Calculated properties

Within hybrid DFT (HSE06), a (10-10)-oriented surface of Ba₂SrS₃ [P-3m1] (15.2 Å slab) is found to have an electron affinity of 2.1 eV.

A (111)-oriented surface of UN₂ [Fm-3m] (18.1 Å slab) was studied in LDA+SOC, where its electron affinity equals 5.0 eV.

Within SCAN, a sheet of HfSe2 [R-3m] (2 layers) is found to have an electron affinity of 5.0 eV.

Within hybrid DFT (HSE06), the (10-10) surface of U3O8 [P-62m] (5.9 Å film) is found to have an electron affinity of 4.0 eV.

Within HSE06+D3, a sheet of Ga₂Te₅ [Cmc2₁] (1-layer slab) is found to have an electron affinity of 3.7 eV.

The (100) surface of Rb2PdSSe [Cmc21] (3.7 Å film) was studied in r2SCAN+D3(BJ)-ATM, where its electron affinity equals 2.2 eV.

Within hybrid DFT (HSE06), a (001)-oriented surface of K₂CdGeSe₄ [I-42m] (10.2 Å slab) is found to have an electron affinity of 5.1 eV.

Within optB88-vdW, a (001) film of MgAs₂ (thickness t ≈ 8 Å) is found to have an electron affinity of 3.6 eV.

A (11-20)-oriented surface of SrGa₂Si₂ [P-3m1] (8.4 Å slab) was studied in hybrid DFT (HSE06), where its electron affinity equals 3.0 eV.

A (101)-oriented surface of Tl₂SeI₄ [I4/mmm] (17.6 Å slab) was studied in HISS, where its electron affinity equals 3.6 eV.

Within DFT-PBEsol, a (010)-oriented surface of K₂CaSn₂S₄ [C2/m] (8.1 Å slab) is found to have an electron affinity of 3.2 eV.

Within HSE12+SOC, a (110)-oriented surface of ordered In₀.₅Ga₀.₅As₀.₅Sb₀.₅ [P222₁] (4.3 Å slab) is found to have an electron affinity of 3.5 eV.

Within DFT-PBEsol, a (10-10)-oriented surface of Na₆OTe₂ [P-3m1] (5.9 Å slab) is found to have an electron affinity of 3.7 eV.

Within r2SCAN+D3(BJ), a sheet of ordered SnS₁.₅Se₀.₅ [P-1] (1-layer slab) is found to have an electron affinity of 5.2 eV.

Within sX-LDA, a (11-20)-oriented surface of Ga₂AlBAs₄ [R3m] (7.7 Å slab) is found to have an electron affinity of 4.3 eV.

A (010) film of CaO3 (about 9 Å thick) was studied in DFT-PBEsol, where its electron affinity equals 2.4 eV.

Within HSE06+D3, a sheet of Ga₂S₃ [Cmc2₁] (1-layer slab) is found to have an electron affinity of 4.3 eV.

Within hybrid DFT (HSE06), a (11-20)-oriented surface of SrZnO₂ [R-3m] (5.7 Å slab) is found to have an electron affinity of 1.8 eV.

A (010)-oriented surface of ordered In₀.₈Ga₀.₂P₀.₈Sb₀.₂ [Imm2] (8.4 Å slab) was studied in TM, where its electron affinity equals 4.0 eV.

The (010) surface of In5NP3As [Cm] (6.1 Å film) was studied in DFT (r2SCAN), where its electron affinity equals 4.2 eV.

Within DFT-PBEsol, a (110)-oriented surface of NH₄At [P-43m] (15.4 Å slab) is found to have an electron affinity of 2.6 eV.

Within HISS, the (010) surface of K2BaCd2Te4 [C2/m] (6.9 Å film) is found to have an electron affinity of 2.9 eV.

A sheet of AlBiSe was studied in r2SCAN+D3(BJ), where its electron affinity equals 3.1 eV.

Within DFT-PBEsol, a (100)-oriented surface of ordered Mg₀.₅Hg₀.₂₅Zn₀.₂₅Se [I-42m] (5.9 Å slab) is found to have an electron affinity of 4.8 eV.